Crystal  Space group  System  Theory  Remark  CBM depth below vacuum [eV]
WMo2S3Te3  No. 8  nanosheet, 1-layer slab  rVV10  doubtful  4.9
(11-20)-oriented AlBNP surface  No. 156  9.5 Å slab  BEEF-vdW  -  3.6
VAlF5  Immm  (001) surface, 7.6 Å film  PBEsol+U  -  4.2
(110)-oriented ordered Ga0.2Al0.8N surface  No. 87  18.3 Å slab  vdW-DF3-opt2  -  2.9
PdSe6I2  No. 2  nanosheet, 2-layer  EV93  -  4.1
(010)-oriented LiCaBi surface  No. 62  11.7 Å slab  DFT-PBEsol  -  2.9
(110)-oriented Mg2Nb2O7 surface  No. 12  10.4 Å slab  DFT-HSE06  -  3.4
(001)-oriented Li3Ba2NbN4 surface  No. 15  9.6 Å slab  optB88-vdW  -  1.8
(010)-oriented M'-type YbTaO4 surface  -  16.0 Å slab  DFT-HSE06  4f levels left out  3.1
(010)-oriented Cd2HgTe3 surface  No. 44  20.7 Å slab  MS-PBEl  -  4.3
AsP5  Cm  sheet, 3 layers  rev-vdW-DF2  doubtful  4.7
Y3Sc2InN6  Cmmm  (010) surface, 14.2 Å film  HSEsol  -  2.7
Cd3Hg2Se2Te3  Cm  (010) surface, 4.5 Å film  DFT-HSE06  -  3.5
SnPt2Se6  -  Pb_Sn in a sheet, sublattice concentration 1/4  HSE12s  -  4.6
Cs2NiPo2  Immm  (010) surface, 8.4 Å film  DFT-PBEsol  -  2.8
(10-10)-oriented Ba2MgF6 surface  No. 164  14.9 Å slab  optB88-vdW  -  1.0
(010)-oriented Li2ZrO3 surface  No. 65  9.5 Å slab  HSE12s  -  1.7
(110)-oriented YScIn2N4 surface  No. 99  4.7 Å slab  HSE12s  -  2.6
(11-20)-oriented ordered ZnS0.75Te0.25 surface  No. 160  7.8 Å slab  DFT-r2SCAN  -  3.4
(100)-oriented AgTlI2 surface  No. 140  8.2 Å slab  DFT-HSE06  -  4.0
(110)-oriented Rb3RhH6 surface  No. 225  9.1 Å slab  r²SCAN+rVV10  -  1.6
(001)-oriented CsC2N5 surface  No. 15  12.0 Å slab  HSE12  -  1.4
(11-20)-oriented SrZnBiH surface  No. 156  6.7 Å slab  HSE12  -  2.6
(110)-oriented CaY2Se4 surface  No. 74  5.8 Å slab  DFT (LDA)  -  3.7
(110)-oriented CaBiO2I surface  No. 63  20.9 Å slab  HSE12  -  2.0
(11-20)-oriented Mg2Zn3STe4 surface  No. 160  6.4 Å slab  MS0  -  3.3
(100)-oriented KInTe2 surface  No. 140  12.8 Å slab  HISS+SOC  -  3.7
(010)-oriented Cs2SnZn2Te4 surface  No. 12  6.7 Å slab  DFT-PBEsol  -  1.8
BaNbRhO6  P312  (11-20) surface, 5.3 Å film  DFT-r2SCAN  -  5.2
(110)-oriented LaYS3 surface  No. 11  10.6 Å slab  r²SCAN+SOC  -  4.2
(100)-oriented In2GaAlTe4 surface  No. 121  8.3 Å slab  DFT-PBEsol  -  4.7
(001)-oriented Sr2SiO4 surface  No. 70  12.9 Å slab  r²SCAN+D4  -  1.9